DFT results

Task: estimate the WC result for GaNbTa (Fmm2) (remark: doubtful: it includes the strain energy of another functional's geometry).
Answer: ΔE$_{mix}$ vs. I4/mmm Nb$_2$Ga and I4/mmm Ta$_2$Ga -0.381 meV per atom